SrBaNI (space group P-3m1) by MS2 (remark: doubtful: it includes the strain energy of another functional's geometry) → formation energy from the elements -1.17 eV per atom
Cu3Rh2Mo3 (space group #38) by AM05 (remark: doubtful: it includes the strain energy of another functional's geometry) → formation energy from the elements 0.17 eV per atom
AlScO3 (space group #221) by DFT (PBEsol) → formation energy from the elements -2.94 eV per atom
Fe4RuHf (space group #216) by TM → formation energy from the elements -0.14 eV per atom